When Ni on Mo's site beside an adatom of H in free-standing monolayer 2H-MoS2 is calculated with HSE06 (remark: such sites, shapes and spins missed their lab check), the distance from the Ni atom to its nearest neighbour, S (charge +1) is 2.20 Å, the Bader charge of the Ni atom (charge +1) is 0.52 e, the distance from the H atom to its nearest neighbour, S (charge +1) is 1.35 Å, the height of the H atom above the sheet's outer atomic plane (charge +1) is 1.18 Å, the Bader charge of the H atom (charge +1) is 0.03 e and the net spin moment (charge 0) is 1 μB.